Calculated properties

## Sc2Zr3N4 [P-3m1, no. 164]
r²SCAN+rVV10 results
remark: the magnetic order is undecided
net magnetization: 0.05 μ_B/atom

## Sc3Mg3In2 [Pm, no. 6]
r²SCAN results
net magnetization: 0.00 μ_B/atom

## MgGa2SnN4 (210) surface [Pc, no. 7]
r²SCAN+rVV10 results
IE (semilocal DFT): 5.74 eV
depth of the conduction band minimum below the vacuum level in semilocal DFT: 3.96 eV

## MnNiAs [P-62m, no. 189]
r²SCAN results
calculated density: 7.63 g/cc
decomposition energy (negative if stable): 18 meV per atom
energy of cohesion: 3.98 eV per atom
N(EF): 0.37 per eV per atom

## Sr12HgCo5Si12O42 [P1, no. 1]
r²SCANh results
V/N: 14.0 Å^3/atom

## MnNi2 [I41/amd, no. 141], neutral nickel vacancy (VNi), Ni-rich conditions
r²SCAN results
formation energy E_f: 1.88 eV

## Ti2CuSi4 [Cmcm, no. 63]
r²SCAN results
shear elastic modulus: 109 GPa
Young modulus: 259 GPa

## BaCa2MgSi2O8 [P-3, no. 147]
HSE06 results
calculated smallest direct gap: 7.06 eV

## ordered TiGe0.25Si0.75 [P21/m, no. 11], dilute Ca solute
r²SCAN results
dissolution energy of calcium: 0.80 eV
ΔH_sol(Ca) at saturation: 2.48 eV
Ca-induced volume change per dopant atom: 12.4 Å³

## Y2ZrO5 [Pnma, no. 62]
PBE0 results
net magnetization: 0.00 μ_B/atom

## Mg6ZrS8 [Fm-3m, no. 225]
a learned potential, on slabs that it relaxed and DFT didn't results
Wulff-averaged surface energy from slabs optimized by a machine learning interatomic potential without DFT relaxation: 0.62 J m-2
percentage area of the dominant form in the equilibrium habit, from slabs optimised with a machine-learned interatomic potential and not DFT: 97 %
flatness of the Wulff polyhedron based on surface slabs relaxed only with a machine-learned force field: 1
equilibrium crystal shape (ECS) elongation from MLFF-relaxed slabs without DFT relaxation: 1
sphericity Ψ of the Wulff construction from slabs optimized with a machine-learned interatomic potential and not with DFT: 0.81

## Sr2Rh3Cu [R-3m], (11-23) surface
r²SCAN results
surface formation energy: 1.17 J m-2

## Sr2Zn2Al [Immm, no. 71]
r²SCAN results
formation energy per atom: -0.26 eV per atom

## Cu2CdGeS4 (copper cadmium germanium sulfide) [Pc, no. 7]
r²SCAN results
net magnetization: 0.00 μ_B/atom

## Ni3Pd4 (31-1) surface [C2/m, no. 12]
r²SCAN results
E_vac − EF: 4.77 eV

## 2H-moly disulfide [P63/mmc, no. 194], interstitial hydrogen atom (H_i)
the study of a defect in HSE06 (with r²SCAN+rVV10's lattice and size correction) results
HSE06 energy separation between the deepest defect level and the nearest band edge: 0.45 eV
depth of the hydrogen interstitial donor level below the conduction band edge, from HSE06: 0.45 eV
H⁺ interstitial formation energy at the valence band edge with respect to gas-phase H2 (HSE06 hybrid functional): 1.30 eV